Calculated properties

According to r2SCAN, orthorhombic NaNiNpS3 (space group Cmcm, no. 63) has a DOS-weighted average of E − EF over occupied S 3p states of -3.44 eV. At the r2SCAN+rVV10 level, CsCl-type cerium monotelluride shows a DOS-weighted average of E − EF over occupied Te 5p states of -3.61 eV. At the r2SCAN+rVV10 level, monoclinic Ba3LaS4 (space group P2/c, no. 13) shows a DOS-weighted average of E − EF over occupied S 3p states of -3.93 eV. According to r2SCAN, hexagonal YCo6As4 (space group P-6m2, no. 187) has a DOS-weighted average of E − EF over occupied As 4p states of -4.96 eV. According to r2SCAN, rhombohedral CuInSeS (space group R3m, no. 160) has a DOS-weighted average of E − EF over occupied Se 4p states of -3.85 eV, a S 3p electron count per atom (filled states) of 4.6 and a DOS-weighted average of E − EF over occupied S 3p states of -5.08 eV. At the r2SCAN+rVV10 level, monoclinic Tl2CeSnTe4 (space group P2/m, no. 10) shows a DOS-weighted average of E − EF over occupied Te 5p states of -1.97 eV. According to r2SCAN, monoclinic YScMn2Si2C (space group Cm, no. 8) has a DOS-weighted average of E − EF over occupied Si 3p states of -3.35 eV, a C 2p electron count per atom (filled states) of 3.4 and a DOS-weighted average of E − EF over occupied C 2p states of -3.53 eV. At the r2SCAN+rVV10 level, monoclinic Co2AuTa4Se12 (space group C2/m, no. 12) shows a DOS-weighted average of E − EF over occupied Se 4p states of -3.89 eV. According to r2SCAN, monoclinic Y2CrTcSi2C (space group Cm, no. 8) has a DOS-weighted average of E − EF over occupied Si 3p states of -3.12 eV, a C 2p electron count per atom (filled states) of 3.2 and a DOS-weighted average of E − EF over occupied C 2p states of -3.57 eV. According to r2SCAN+rVV10, monoclinic Ba2GaSe4 (space group P2_1/m, no. 11) has a DOS-weighted average of E − EF over occupied Se 4p states of -2.09 eV. At the r2SCAN+U+rVV10 level, Tl3CoCl6 (space group Cmc21) shows a DOS-weighted average of E − EF over occupied Cl 3p states of -2.32 eV. At the r2SCAN+rVV10 level, In5Te3 (space group Cmcm) shows a DOS-weighted average of E − EF over occupied Te 5p states of -2.67 eV. At the r2SCAN+rVV10 level, rhombohedral Cs3Ce3MnS8 (space group R-3m, no. 166) shows a DOS-weighted average of E − EF over occupied Mn 3d states of -2.83 eV, a S 3p electron count per atom (filled states) of 4.8 and a DOS-weighted average of E − EF over occupied S 3p states of -2.42 eV. According to r2SCAN+rVV10, tetragonal La2AsS (space group P4/mmm, no. 123) has a DOS-weighted average of E − EF over occupied As 4p states of -2.63 eV, a S 3p electron count per atom (filled states) of 4.6 and a DOS-weighted average of E − EF over occupied S 3p states of -4.39 eV. According to r2SCAN+rVV10, trigonal SrLa2Te3 (space group P-3m1, no. 164) has a DOS-weighted average of E − EF over occupied Te 5p states of -3.88 eV. At the r2SCAN level, orthorhombic EuPdSb (space group Pnma, no. 62) shows a DOS-weighted average of E − EF over occupied Sb 5s states of -9.63 eV, a Sb 5p electron count per atom (filled states) of 3.5 and a DOS-weighted average of E − EF over occupied Sb 5p states of -2.79 eV. At the r2SCAN+rVV10 level, monoclinic SrYNiTe3 (space group C2/m, no. 12) shows a DOS-weighted average of E − EF over occupied Te 5p states of -3.10 eV. According to r2SCAN+rVV10, monoclinic BiCu2Se3 (space group Cc, no. 9) has a DOS-weighted average of E − EF over occupied Se 4p states of -3.29 eV. At the r2SCAN+rVV10 level, SrGa2Bi (space group P21/m) shows a DOS-weighted average of E − EF over occupied Bi 6p states of -1.93 eV. At the r2SCAN+rVV10 level, Hg2PaCl5 (space group I4/mmm) shows a DOS-weighted average of E − EF over occupied Cl 3p states of -3.95 eV. According to r2SCAN+rVV10, orthorhombic Ba2YSb2 (space group Ibam, no. 72) has a DOS-weighted average of E − EF over occupied Sb 5p states of -2.53 eV. According to r2SCAN, trigonal Pd2SnSe3 (space group P-3m1, no. 164) has a DOS-weighted average of E − EF over occupied Se 4p states of -3.68 eV. At the r2SCAN+rVV10 level, orthorhombic FrAuUSe3 (space group Cmcm, no. 63) shows a DOS-weighted average of E − EF over occupied Se 4p states of -3.03 eV. At the r2SCAN+rVV10 level, rhombohedral AgSb2TeSe3 (space group R-3m, no. 166) shows a DOS-weighted average of E − EF over occupied Te 5s states of -11.13 eV, a Te 5p electron count per atom (filled states) of 4.3, a DOS-weighted average of E − EF over occupied Te 5p states of -2.49 eV, a Se 4p electron count per atom (filled states) of 4.6 and a DOS-weighted average of E − EF over occupied Se 4p states of -2.82 eV.